Simulation summary

Calculations on brookite titanium dioxide (Pbca) (gap: G0W0, wavelength: 589, thickness: 500) with r2SCAN with independent particles and G0W0's gap, where absorption reaches 1 per μm (remark: 0.40 eV above the gap) yield an absorption onset (α = 1 μm⁻¹) of 4.37 eV.